DFT results

* tetragonal Li2RaGeSe4 (I-42m), under biaxial strain of +1.6% in the (001) plane, other dimensions fixed: B3PW91 theoretical lowest direct bandgap 2.862 eV, elastic strain energy 3.329 meV/atom, avg. in-plane stress (+ = tension) 1.247 GPa
* B1 cadmium sulfide, +0.5% [111] uniaxial strain: DFT-PBEsol (remark: doubtful: the gap is so narrow that the bands may be crossed or inverted) theoretical lowest direct bandgap 1.766 eV; vs observed: unstrained CdS (greenockite, P63mc): band gap = 2.4 eV
* Rb3KO2 (P-4m2): DFT (LDA) theoretical lowest direct bandgap 1.642 eV
* monoclinic Ag2In2SeS3 (C2): optB86b-vdW theoretical lowest direct bandgap 0.288 eV
* tetragonal Cs2GeCl5I (I4mm), biaxial ε_∥ = +0.75%, (110) plane: DFT-HSE06 theoretical lowest direct bandgap 2.208 eV
* Si2S3O (C2): HSE12s theoretical lowest direct bandgap 4.590 eV
* monoclinic GaAl3SeTe5 (Pm): MN12-SX theoretical lowest direct bandgap 1.226 eV
* orthorhombic Ca2ThS4 (Cmmm), -4.5% uniaxial deformation along [001], cell otherwise fixed: DFT-r2SCAN theoretical lowest direct bandgap 2.892 eV